We ran DFT-r2SCAN on AlGaAsSb (Pmc2₁, orthorhombic) and found that its calculated minimum direct band gap is 0.521 eV.
We ran DFT-PBEsol on Ru₂TaHf (Fm3̄m, cubic) and found that its volume is 16.0 A^3/atom.
When a sulfur substitutional on chlorine (S(Cl)) in K₄HClBr₂ (P2/m, monoclinic) (substituted fraction x = 1/4) is calculated with rMS-RPBEl (remark: doubtful: it includes the strain energy of another functional's geometry), the substitutional energy is 3.08 eV.
We ran rMS-RPBEl on Ga substituting for In in Sr2Pt4Zn3In (P-4m2) (1 in 4) (remark: doubtful: it includes the strain energy of another functional's geometry) and found that its substitutional energy is -0.52 eV.
When NiIr₂ (Immm, orthorhombic) is calculated with MACE-MPA-0 (machine-learned potential), the formation energy from the elements is -0.01 eV atom⁻¹.
When AlCoIrTi (P4mm, tetragonal) is calculated with rVV10, the D(E) averaged from about 0.4 eV below to about 0.4 eV above E_F is 0.807 states/eV per atom.
When the (010) HgAg₂GeS₃Se surface (Cm, monoclinic) (4.0-Å-thick slab) is calculated with DFT-PBEsol, the electron affinity χ is 4.15 eV.
We ran DFT-HSE06 on a film, in (100) orientation, of Sn₂AgLa₂ (ca. 8 Å thick, in the ordered crystal's own setting, outermost La sites occupied by Y) and found that its WF is 3.23 eV.
When Ag₃LiCl₄ (I4̄2m, tetragonal) is calculated with PBEsol+U, the electron effective mass is 0.37 mₑ.
We ran rVV10 on a 2D slab of AlGaSeS (P3̄m1, trigonal) (2-layer) and found that its cleavage energy is 0.32 J/m^2.
When the (010) surface of BaCu2Te2 (Pnma) (4.4 Å film) is calculated with DFT (LDA), the ionization potential is 4.02 eV.
When a film, in (112̄0) orientation, of PtBa₂ (thickness t ≈ 9 Å) is calculated with DFT-PBEsol, the WF is 2.35 eV.
When a zinc substitutional on gallium (Zn(Ga)) (site 1 of 2) in AlGa₃P₄ (C222₁, orthorhombic) (substituted fraction x = 1/12) is calculated with DFT (LDA) (remark: doubtful: it includes the strain energy of another functional's geometry), the substitutional energy is 0.92 eV.
When a tantalum substitutional on hafnium (Ta(Hf)) (13-fold site) in Pd₄Hf₃Ge₂Si₂ (C2/m, monoclinic) (substituted fraction x = 1/9) is calculated with SCAN+rVV10 (remark: doubtful: it includes the strain energy of another functional's geometry), the substitutional energy is 1.81 eV.
We ran DFT-r2SCAN on the (001) Al₂Fe₈Si surface (C2/m, monoclinic) (5.3-Å-thick slab) and found that its WF is 3.82 eV.
When a neutral In-on-Ni antisite in InNiSn (F-43m) (24-atom cell) is calculated with DFT-PBEsol, the D(E) averaged from about 0.4 eV below to about 0.4 eV above E_F is 0.355 states/eV per atom.
We ran DFT-r2SCAN on V5Au (P2/m) and found that its Debye temperature (elastic) is 398.9 K.
We ran DFT-HSE06 on a zinc substitutional on mercury (Zn(Hg)) (4-fold site) in Cs₂H₂Hg₃OI₈ (P1, triclinic) (substituted fraction x = 1/6) and found that its calculated largest spacing between adjacent energy levels near the Fermi level is 2.836 eV and its calculated occupied-unoccupied gap is 2.836 eV.
We ran BEEF-vdW on W₂S₃Se (P2/m, monoclinic) and found that its volume is 20.3 A^3/atom.
When a gallium substitutional on gold (Ga(Au)) in Au₂Nb₃ (I4/mmm, tetragonal) (substituted fraction x = 1/10) is calculated with PET-MAD-S 1.6 (machine-learned potential), the substitutional energy is -0.02 eV.
When hexagonal Pd₂Ge is calculated with vdW-DF2, the volume is 17.2 A^3/atom.
We ran TASK on the (100) PbB₂Se₄ surface (I422, tetragonal) (3.7-Å-thick slab) and found that its ionization potential is 5.43 eV.
When a copper substitutional on gold (Cu(Au)) in Sn₂AuCo (P3̄m1, trigonal) (doped with 16.7% copper) is calculated with DFT-HSE06, the D(E) averaged from about 0.4 eV below to about 0.4 eV above E_F is 0.400 states/eV per atom.
We ran HSE12s on the (100) surface of MgCd4S3Te2 (I-4m2) (6.5 Å film) and found that its calculated minimum direct band gap is 2.044 eV.
We ran r2SCAN+rVV10 on the neutral nickel vacancy (V(Ni)) (next to 2 Au and 6 Sn) in Sn₆CuAu₂Ni₃ (P3̄m1, trigonal) (36 atoms/cell) and found that its D(E) averaged from about 0.4 eV below to about 0.4 eV above E_F is 0.406 states/eV per atom.
When Pb₂Mo₆Nb₆SiGe (R3, rhombohedral) is calculated with MACE-MPA-0 (machine-learned potential), the bulk modulus B is 197 GPa.
When a film, in (112̄0) orientation, of AlAg₅ (roughly 9 Å in thickness, a {110} face of the cubic parent, outermost silver substituted with cadmium) is calculated with DFT-r2SCAN, the WF is 4.03 eV.
We ran DFT-r2SCAN on Al₂NP (Pmc2₁, orthorhombic) and found that its formation energy from the elements is -0.98 eV atom⁻¹.
When a hydrogen substitutional on fluorine (H(F)) (site 1 of 2) in Cd₄OF₆ (P4₂/nmc, tetragonal) (substituted fraction x = 1/24) is calculated with DFT-HSE06, the calculated largest spacing between adjacent energy levels near the Fermi level is 3.500 eV and the calculated occupied-unoccupied gap is 3.500 eV.
We ran DFT-PBEsol on AgScF₄ (P2₁/c, monoclinic) and found that its frequency of the lowest Γ-point optical mode (negative values denote imaginary frequencies) is 21.70 cm^-1.
When FrAgSnCl6 (P312) is calculated with DFT-HSE06, the Voigt–Reuss–Hill shear modulus is 3.81 GPa, the Young's modulus E in the Hill approximation is 10.36 GPa, the elastic modulus C11 is 20.77 GPa, the elastic modulus C12 is 13.22 GPa, the elastic modulus C13 is 7.97 GPa and the elastic modulus C33 is 14.67 GPa.
We ran DFT-HSE06 on the neutral nitrogen vacancy (V(N)) (site 1 of 5) in AlN (R3m, rhombohedral) (70 atoms/cell) and found that its mean outward relaxation of the nearest neighbours around the defect is -0.006 Å and its maximum host-atom displacement Δr_max is 0.091 Å.